Simulation summary

Crystal	Symmetry	System	Method	Ir Mössbauer isomer shift with respect to iridium metal [mm/s]
Y8IrIn2	C2/m	193Ir Mössbauer spectrum	r2SCAN meta-GGA	2.57
monoclinic Au5 Ir1 Zn6	C2/m	iridium-193 Mössbauer spectra	r2SCAN meta-GGA	-1.00